Relaxed structures from a DFT study of Cu substituting for Ru at the coincidence interface of RuAl(110) with Si-terminated 3C-SiC(111)

They can include metastable forms and reference structures, such as a clean host or a free molecule. Learned potentials proposed many of the starting structures, and made any amorphous part.

A slab (Al78C80CuRu77Si80, net moment 13.2 μB), relaxed in r2SCAN with the first 66 atoms held:
316
Lattice="-8.9482 8.4365 0 -5.9655 -12.6547 0 0 0 33.66" pbc="T T F"
Si -3.815 -3.89 14.043
Si -0.074 -0.059 14.044
Si -10.504 2.497 14.022
Si -5.266 -9.76 14.102
Si -7.515 -7.658 14.121
Si -4.512 -6.818 14.068
Si -9.772 -5.571 14.098
Si -6.78 -4.674 14.054
Si -11.979 -3.455 14.092
Si -9.026 -2.583 14.074
Si -6.049 -1.75 14.074
Si -3.044 -0.958 14.117
Si -11.249 -0.465 14.066
Si -8.294 0.38 14.081
Si -5.274 1.254 14.079
Si -2.323 2.077 14.072
Si -7.533 3.328 14.097
Si -4.564 4.195 14.066
Si -9.776 5.386 14.07
Si -6.815 6.277 14.053
C -4.012 -8.504 14.644
C -8.513 -4.281 14.636
C -10.742 -2.168 14.622
C -6.299 4.602 14.642
C -7.003 -9.369 14.675
C -9.242 -7.257 14.709
C -3.278 -5.556 14.661
C -11.516 -5.171 14.701
C -5.529 -3.414 14.696
C -2.553 -2.675 14.686
C -7.768 -1.312 14.749
C -4.812 -0.457 14.726
C -10.011 0.809 14.672
C -7.011 1.589 14.706
C -4.04 2.533 14.726
C -9.258 3.713 14.658
C -8.579 6.693 14.696
C -6.235 -6.356 14.803
C -13.73 -3.068 14.751
C -1.851 0.372 14.762
Ru -6.372 -0.106 16.366
Ru -6.388 -4.475 16.504
Ru -9.369 -4.341 16.546
Ru -3.488 -0.151 16.487
Ru -0.463 -0.214 16.475
Ru -9.481 -8.559 16.567
Ru -6.478 -8.618 16.611
Ru -12.351 -4.352 16.628
Ru -3.326 -4.41 16.563
Ru -9.439 -0.077 16.608
Al -11.008 1.851 16.601
Al -7.975 -6.51 16.725
Al -10.937 -6.439 16.668
Al -4.968 -2.362 16.663
Al -13.923 -2.303 16.742
Al -2.024 -2.256 16.685
Al -10.909 -2.214 16.676
Al -7.884 -2.237 16.699
Ru -12.575 -0.149 16.739
Al -7.847 1.945 16.654
Al -4.851 2.02 16.721
Ru -6.439 4.141 16.685
Al -7.944 6.161 16.658
Al -7.885 -10.7 16.758
Al -4.991 -6.472 16.762
Ru -9.382 3.953 16.754
Cu -4.059 2.513 4.817
Si -5.349 -9.705 6.504
Si -7.569 -7.62 6.506
Si -4.592 -6.766 6.508
Si -9.782 -5.525 6.515
Si -6.808 -4.666 6.517
Si -3.828 -3.811 6.503
Si -9.023 -2.558 6.512
Si -6.059 -1.695 6.505
Si -3.089 -0.865 6.504
Si -11.295 -0.42 6.505
Si -0.137 -0.039 6.507
Si -8.292 0.402 6.502
Si -5.259 1.308 6.517
Si -2.425 2.108 6.509
Si -10.541 2.511 6.5
Si -7.561 3.348 6.5
Si -4.556 4.111 6.51
Si -9.807 5.454 6.508
Si -6.833 6.276 6.509
Si -12.041 -3.398 6.851
C -7.076 -9.318 7.117
C -4.082 -8.466 7.117
C -9.305 -7.219 7.118
C -6.32 -6.361 7.131
C -3.331 -5.514 7.106
C -11.534 -5.101 7.101
C -8.549 -4.254 7.128
C -5.563 -3.397 7.116
C -13.781 -2.982 7.091
C -2.584 -2.557 7.128
C -10.78 -2.135 7.094
C -7.796 -1.293 7.128
C -4.816 -0.427 7.11
C -1.852 0.41 7.115
C -10.033 0.814 7.117
C -7.034 1.66 7.103
C -9.294 3.765 7.12
C -6.297 4.599 7.11
C -8.555 6.717 7.128
C -4.07 2.504 7.339
Si -7.061 -9.31 9.027
Si -4.074 -8.467 9.024
Si -9.289 -7.215 9.031
Si -6.309 -6.366 9.03
Si -3.325 -5.52 9.01
Si -8.535 -4.257 9.035
Si -5.556 -3.408 9.018
Si -2.583 -2.566 9.024
Si -7.786 -1.297 9.027
Si -4.81 -0.445 9.025
Si -1.846 0.391 9.028
Si -10.033 0.813 9.018
Si -7.041 1.656 9.018
Si -9.292 3.757 9.018
Si -6.306 4.593 9.022
Si -8.555 6.705 9.032
Si -11.528 -5.104 9.063
Si -13.777 -2.984 9.057
Si -10.773 -2.139 9.061
Si -4.067 2.499 9.143
C -6.556 -11.006 9.646
C -11.027 -6.793 9.645
C -5.057 -5.105 9.634
C -13.27 -4.682 9.646
C -2.077 -4.262 9.635
C -7.288 -2.993 9.647
C -4.313 -2.143 9.646
C -12.514 -1.73 9.645
C -9.523 -0.883 9.636
C -11.77 1.223 9.632
C -8.78 2.064 9.635
C -8.041 5.014 9.642
C -8.77 -8.885 9.699
C -5.803 -8.061 9.653
C -8.044 -5.95 9.655
C -10.274 -3.839 9.659
C -1.337 -1.304 9.652
C -6.542 -0.035 9.652
C -3.56 0.789 9.7
C -5.816 2.916 9.685
Si -5.049 -5.112 11.529
Si -2.075 -4.269 11.53
Si -7.283 -2.996 11.547
Si -4.311 -2.155 11.548
Si -9.523 -0.886 11.544
Si -11.763 1.212 11.532
Si -8.776 2.057 11.538
Si -8.044 5.002 11.547
Si -6.546 -11.003 11.553
Si -8.77 -8.883 11.583
Si -5.79 -8.066 11.562
Si -11.028 -6.795 11.553
Si -8.033 -5.956 11.56
Si -13.264 -4.685 11.55
Si -10.27 -3.843 11.573
Si -12.503 -1.735 11.559
Si -1.335 -1.319 11.555
Si -6.541 -0.033 11.556
Si -3.558 0.791 11.581
Si -5.808 2.919 11.564
C -3.811 -3.85 12.144
C -11.251 -0.473 12.144
C -10.515 2.471 12.133
C -5.283 -9.77 12.176
C -7.508 -7.629 12.206
C -4.547 -6.799 12.162
C -9.773 -5.544 12.182
C -6.777 -4.695 12.158
C -12.014 -3.437 12.173
C -9.007 -2.576 12.165
C -6.039 -1.73 12.175
C -3.066 -0.904 12.21
C -0.092 -0.045 12.161
C -8.275 0.367 12.166
C -5.287 1.229 12.185
C -2.31 2.06 12.183
C -7.535 3.309 12.18
C -4.55 4.178 12.162
C -9.775 5.424 12.158
C -6.808 6.278 12.154
Ru -6.447 -10.724 18.744
Al -7.959 -8.585 18.705
Ru -12.399 -6.479 18.74
Ru -3.458 -6.512 18.739
Ru -9.442 -6.445 18.729
Al -13.894 -4.379 18.744
Al -7.915 -4.36 18.678
Al -4.935 -4.38 18.676
Ru -9.409 -2.262 18.697
Ru -6.423 -2.257 18.671
Ru -12.409 -2.237 18.725
Ru -3.475 -2.239 18.696
Al -10.872 -0.158 18.746
Al -4.964 -0.155 18.696
Al -1.942 -0.175 18.728
Al -7.912 -0.148 18.704
Ru -3.438 1.926 18.742
Ru -9.436 1.997 18.668
Ru -6.419 1.953 18.695
Ru -9.421 6.146 18.678
Al -5.02 -8.596 18.827
Ru -6.463 -6.479 18.765
Al -10.941 -4.347 18.762
Al -10.987 4.076 18.791
Al -7.885 4.071 18.832
Al -4.901 4.068 18.75
Ru -9.411 -8.589 20.843
Al -7.949 -6.469 20.848
Ru -9.417 -4.359 20.836
Ru -6.438 -4.362 20.809
Ru -3.487 -4.371 20.839
Al -13.897 -2.262 20.849
Al -10.908 -2.256 20.833
Al -7.922 -2.253 20.815
Al -4.96 -2.253 20.82
Al -1.971 -2.269 20.815
Ru -3.459 -0.161 20.832
Ru -0.47 -0.169 20.837
Ru -9.411 -0.141 20.823
Ru -6.441 -0.146 20.817
Al -10.908 1.96 20.832
Al -7.933 1.964 20.818
Al -4.949 1.953 20.842
Al -7.921 6.164 20.842
Al -7.929 -10.717 20.857
Ru -6.474 -8.596 20.867
Al -10.921 -6.475 20.856
Al -4.95 -6.49 20.852
Ru -12.411 -4.372 20.855
Ru -12.399 -0.153 20.86
Ru -9.431 4.066 20.851
Ru -6.417 4.061 20.861
Al -4.954 -8.592 22.948
Al -7.924 -4.368 22.937
Al -4.962 -4.374 22.943
Ru -9.419 -2.259 22.947
Ru -6.441 -2.259 22.948
Ru -3.465 -2.265 22.94
Al -10.904 -0.152 22.942
Al -4.952 -0.151 22.935
Al -1.971 -0.154 22.941
Al -7.93 -0.149 22.935
Al -10.924 4.062 22.941
Ru -9.432 6.17 22.94
Ru -6.436 -10.704 22.959
Al -7.94 -8.594 22.969
Ru -12.406 -6.479 22.992
Ru -9.421 -6.477 22.954
Ru -6.443 -6.481 22.953
Ru -3.457 -6.481 22.958
Al -13.894 -4.379 22.962
Al -10.913 -4.373 22.956
Ru -12.402 -2.26 22.957
Ru -9.42 1.958 22.951
Ru -6.443 1.953 22.952
Ru -3.463 1.954 22.954
Al -7.924 4.07 22.954
Al -4.947 4.071 22.966
Ru -9.424 -8.583 25.048
Ru -6.44 -8.59 25.049
Al -7.927 -6.477 25.049
Ru -9.414 -4.37 25.037
Ru -6.437 -4.368 25.039
Ru -3.463 -4.373 25.035
Al -1.976 -2.265 25.037
Ru -12.409 -0.154 25.035
Ru -9.421 -0.153 25.042
Ru -6.437 -0.151 25.031
Ru -3.461 -0.155 25.037
Ru -0.481 -0.159 25.037
Ru -9.429 4.066 25.036
Al -7.934 -10.698 25.056
Al -10.895 -6.477 25.06
Al -4.955 -6.481 25.061
Ru -12.403 -4.375 25.101
Al -13.909 -2.26 25.063
Al -10.899 -2.256 25.063
Al -7.926 -2.259 25.059
Al -4.947 -2.262 25.055
Al -10.917 1.954 25.06
Al -7.94 1.952 25.061
Al -4.94 1.954 25.058
Ru -6.444 4.074 25.103
Al -7.956 6.174 25.052
Al -7.929 -8.599 27.13
Al -4.951 -8.594 27.127
Ru -9.388 -6.47 27.133
Al -4.948 -4.372 27.12
Al -13.962 -4.337 27.112
Al -10.844 -4.315 27.115
Al -7.916 -4.336 27.124
Ru -12.413 -2.285 27.145
Ru -3.447 -2.263 27.147
Al -10.935 -0.167 27.128
Al -7.908 -0.143 27.127
Al -4.946 -0.149 27.122
Al -1.973 -0.138 27.121
Ru -6.434 1.975 27.144
Al -10.93 4.029 27.117
Al -8.004 4.01 27.113
Al -4.891 4.034 27.118
Ru -9.465 6.168 27.124
Ru -6.454 -10.685 27.162
Ru -6.45 -6.476 27.156
Ru -3.474 -6.492 27.153
Ru -6.42 -2.253 27.155
Ru -9.4 -2.231 27.161
Ru -9.443 1.924 27.156
Ru -3.448 1.947 27.161

A slab (Al78C80CuRu77Si80, net moment 19.1 μB), relaxed in r2SCAN with the first 66 atoms held:
316
Lattice="-8.9482 8.4365 0 -5.9655 -12.6547 0 0 0 33.66" pbc="T T F"
Si -3.815 -3.89 14.043
Si -0.074 -0.059 14.044
Si -10.504 2.497 14.022
Si -5.266 -9.76 14.102
Si -7.515 -7.658 14.121
Si -4.512 -6.818 14.068
Si -9.772 -5.571 14.098
Si -6.78 -4.674 14.054
Si -11.979 -3.455 14.092
Si -9.026 -2.583 14.074
Si -6.049 -1.75 14.074
Si -3.044 -0.958 14.117
Si -11.249 -0.465 14.066
Si -8.294 0.38 14.081
Si -5.274 1.254 14.079
Si -2.323 2.077 14.072
Si -7.533 3.328 14.097
Si -4.564 4.195 14.066
Si -9.776 5.386 14.07
Si -6.815 6.277 14.053
C -4.012 -8.504 14.644
C -8.513 -4.281 14.636
C -10.742 -2.168 14.622
C -6.299 4.602 14.642
C -7.003 -9.369 14.675
C -9.242 -7.257 14.709
C -3.278 -5.556 14.661
C -11.516 -5.171 14.701
C -5.529 -3.414 14.696
C -2.553 -2.675 14.686
C -7.768 -1.312 14.749
C -4.812 -0.457 14.726
C -10.011 0.809 14.672
C -7.011 1.589 14.706
C -4.04 2.533 14.726
C -9.258 3.713 14.658
C -8.579 6.693 14.696
C -6.235 -6.356 14.803
C -13.73 -3.068 14.751
C -1.851 0.372 14.762
Ru -6.372 -0.106 16.366
Ru -6.388 -4.475 16.504
Ru -9.369 -4.341 16.546
Ru -3.488 -0.151 16.487
Ru -0.463 -0.214 16.475
Ru -9.481 -8.559 16.567
Ru -6.478 -8.618 16.611
Ru -12.351 -4.352 16.628
Ru -3.326 -4.41 16.563
Ru -9.439 -0.077 16.608
Al -11.008 1.851 16.601
Al -7.975 -6.51 16.725
Al -10.937 -6.439 16.668
Al -4.968 -2.362 16.663
Al -13.923 -2.303 16.742
Al -2.024 -2.256 16.685
Al -10.909 -2.214 16.676
Al -7.884 -2.237 16.699
Ru -12.575 -0.149 16.739
Al -7.847 1.945 16.654
Al -4.851 2.02 16.721
Ru -6.439 4.141 16.685
Al -7.944 6.161 16.658
Al -7.885 -10.7 16.758
Al -4.991 -6.472 16.762
Ru -9.382 3.953 16.754
Cu -4.066 2.504 4.816
Si -5.349 -9.701 6.501
Si -7.563 -7.615 6.505
Si -4.585 -6.766 6.506
Si -9.774 -5.526 6.512
Si -6.807 -4.662 6.514
Si -3.833 -3.816 6.504
Si -9.021 -2.56 6.512
Si -6.06 -1.697 6.507
Si -3.09 -0.866 6.503
Si -11.297 -0.418 6.503
Si -0.137 -0.038 6.507
Si -8.293 0.401 6.503
Si -5.261 1.306 6.518
Si -2.426 2.106 6.51
Si -10.544 2.509 6.5
Si -7.561 3.348 6.499
Si -4.555 4.11 6.511
Si -9.807 5.454 6.506
Si -6.832 6.276 6.508
Si -12.04 -3.397 6.849
C -7.078 -9.317 7.113
C -4.082 -8.467 7.121
C -9.303 -7.221 7.117
C -6.314 -6.358 7.13
C -3.33 -5.513 7.114
C -11.532 -5.101 7.097
C -8.548 -4.253 7.133
C -5.564 -3.396 7.122
C -13.78 -2.98 7.088
C -2.585 -2.559 7.125
C -10.78 -2.134 7.091
C -7.797 -1.293 7.129
C -4.816 -0.428 7.11
C -1.852 0.408 7.116
C -10.034 0.814 7.117
C -7.036 1.659 7.103
C -9.294 3.764 7.118
C -6.297 4.599 7.109
C -8.555 6.717 7.126
C -4.071 2.503 7.338
Si -7.063 -9.31 9.026
Si -4.074 -8.468 9.027
Si -9.288 -7.216 9.03
Si -6.307 -6.365 9.03
Si -3.325 -5.519 9.014
Si -8.535 -4.256 9.038
Si -5.556 -3.407 9.023
Si -2.583 -2.567 9.023
Si -7.786 -1.297 9.028
Si -4.81 -0.445 9.025
Si -1.846 0.39 9.027
Si -10.034 0.813 9.018
Si -7.042 1.656 9.018
Si -9.291 3.756 9.017
Si -6.306 4.593 9.021
Si -8.555 6.705 9.031
Si -11.527 -5.105 9.06
Si -13.776 -2.984 9.055
Si -10.773 -2.139 9.059
Si -4.067 2.498 9.143
C -6.556 -11.005 9.644
C -11.026 -6.793 9.643
C -5.057 -5.104 9.637
C -13.269 -4.682 9.644
C -2.076 -4.261 9.636
C -7.288 -2.993 9.65
C -4.313 -2.143 9.646
C -12.514 -1.731 9.644
C -9.524 -0.883 9.636
C -11.771 1.223 9.633
C -8.78 2.064 9.635
C -8.041 5.014 9.641
C -8.77 -8.885 9.699
C -5.804 -8.061 9.652
C -8.043 -5.95 9.654
C -10.274 -3.839 9.658
C -1.337 -1.304 9.651
C -6.542 -0.035 9.652
C -3.56 0.789 9.7
C -5.816 2.916 9.684
Si -5.049 -5.112 11.531
Si -13.264 -4.685 11.549
Si -2.075 -4.268 11.531
Si -7.284 -2.996 11.548
Si -4.31 -2.155 11.548
Si -9.523 -0.886 11.544
Si -11.763 1.212 11.533
Si -8.776 2.057 11.538
Si -8.044 5.001 11.546
Si -6.546 -11.003 11.552
Si -8.77 -8.883 11.583
Si -5.791 -8.066 11.562
Si -11.028 -6.795 11.552
Si -8.032 -5.956 11.559
Si -10.27 -3.843 11.573
Si -12.502 -1.735 11.559
Si -1.335 -1.32 11.554
Si -6.541 -0.033 11.556
Si -3.558 0.791 11.581
Si -5.808 2.919 11.564
C -3.811 -3.85 12.144
C -11.251 -0.474 12.145
C -10.515 2.471 12.133
C -5.283 -9.77 12.175
C -7.508 -7.629 12.206
C -4.547 -6.799 12.162
C -9.773 -5.544 12.181
C -6.777 -4.695 12.158
C -12.014 -3.437 12.172
C -9.008 -2.576 12.166
C -6.039 -1.73 12.175
C -3.066 -0.904 12.21
C -0.092 -0.045 12.16
C -8.275 0.367 12.166
C -5.287 1.229 12.185
C -2.31 2.06 12.182
C -7.535 3.309 12.18
C -4.55 4.178 12.162
C -9.775 5.424 12.158
C -6.808 6.277 12.153
Ru -6.447 -10.723 18.744
Al -7.959 -8.584 18.705
Ru -12.399 -6.478 18.74
Ru -3.458 -6.51 18.739
Ru -9.442 -6.444 18.729
Al -13.894 -4.378 18.744
Al -7.915 -4.359 18.677
Al -4.935 -4.379 18.676
Ru -9.409 -2.261 18.697
Ru -6.423 -2.256 18.671
Ru -12.409 -2.235 18.724
Ru -3.475 -2.238 18.696
Al -10.872 -0.157 18.746
Al -4.964 -0.154 18.697
Al -1.942 -0.174 18.728
Al -7.912 -0.147 18.704
Ru -3.438 1.927 18.742
Ru -9.437 1.999 18.668
Ru -6.419 1.954 18.695
Ru -9.421 6.147 18.678
Al -5.02 -8.595 18.827
Ru -6.463 -6.478 18.765
Al -10.941 -4.346 18.761
Al -10.987 4.077 18.791
Al -7.885 4.072 18.832
Al -4.901 4.069 18.75
Ru -9.411 -8.588 20.843
Al -7.949 -6.468 20.848
Ru -9.417 -4.358 20.836
Ru -6.438 -4.361 20.809
Ru -3.487 -4.37 20.839
Al -13.896 -2.261 20.849
Al -10.909 -2.254 20.833
Al -7.922 -2.252 20.815
Al -4.96 -2.252 20.821
Al -1.971 -2.267 20.815
Ru -3.459 -0.16 20.832
Ru -0.47 -0.167 20.837
Ru -9.411 -0.14 20.823
Ru -6.441 -0.145 20.817
Al -10.908 1.961 20.832
Al -7.933 1.965 20.817
Al -4.949 1.955 20.842
Al -7.921 6.166 20.841
Al -7.929 -10.716 20.857
Ru -6.474 -8.595 20.866
Al -10.921 -6.473 20.856
Al -4.95 -6.488 20.852
Ru -12.411 -4.371 20.855
Ru -12.399 -0.151 20.86
Ru -9.431 4.067 20.851
Ru -6.417 4.062 20.861
Al -4.954 -8.591 22.948
Al -7.924 -4.366 22.937
Al -4.962 -4.372 22.943
Ru -9.419 -2.257 22.948
Ru -6.441 -2.257 22.948
Ru -3.465 -2.263 22.94
Al -10.904 -0.15 22.942
Al -1.971 -0.153 22.941
Al -7.93 -0.148 22.936
Al -4.952 -0.15 22.935
Al -10.924 4.063 22.941
Ru -9.432 6.172 22.94
Ru -6.436 -10.703 22.959
Al -7.939 -8.593 22.968
Ru -12.406 -6.477 22.992
Ru -9.421 -6.475 22.954
Ru -6.443 -6.479 22.953
Ru -3.458 -6.48 22.958
Al -13.894 -4.378 22.962
Al -10.913 -4.371 22.956
Ru -12.401 -2.259 22.957
Ru -9.42 1.959 22.951
Ru -6.443 1.955 22.952
Ru -3.463 1.956 22.954
Al -7.924 4.072 22.954
Al -4.948 4.073 22.966
Ru -9.424 -8.582 25.047
Ru -6.44 -8.589 25.048
Al -7.927 -6.475 25.049
Ru -9.415 -4.368 25.037
Ru -6.437 -4.366 25.039
Ru -3.463 -4.371 25.035
Al -1.976 -2.263 25.037
Ru -12.409 -0.153 25.035
Ru -9.421 -0.152 25.042
Ru -3.461 -0.153 25.037
Ru -0.482 -0.158 25.037
Ru -6.437 -0.15 25.031
Ru -9.429 4.068 25.036
Al -7.934 -10.696 25.056
Al -10.895 -6.475 25.059
Al -4.956 -6.48 25.062
Ru -12.403 -4.375 25.102
Al -13.909 -2.258 25.063
Al -10.9 -2.255 25.064
Al -7.926 -2.257 25.06
Al -4.947 -2.26 25.056
Al -10.916 1.955 25.06
Al -7.94 1.953 25.062
Al -4.94 1.956 25.058
Ru -6.444 4.077 25.104
Al -7.956 6.176 25.05
Al -7.93 -8.598 27.129
Al -4.952 -8.591 27.128
Ru -9.389 -6.468 27.132
Al -4.948 -4.37 27.121
Al -13.962 -4.335 27.112
Al -10.844 -4.312 27.115
Al -7.917 -4.333 27.123
Ru -12.415 -2.283 27.146
Ru -3.446 -2.262 27.147
Al -10.936 -0.166 27.128
Al -7.907 -0.141 27.127
Al -4.946 -0.149 27.122
Al -1.972 -0.137 27.12
Ru -6.432 1.976 27.144
Al -10.93 4.03 27.117
Al -8.004 4.009 27.113
Al -4.891 4.035 27.117
Ru -9.464 6.169 27.123
Ru -6.454 -10.683 27.162
Ru -6.452 -6.474 27.156
Ru -3.474 -6.49 27.153
Ru -6.421 -2.251 27.154
Ru -9.399 -2.228 27.161
Ru -9.444 1.925 27.156
Ru -3.448 1.948 27.161
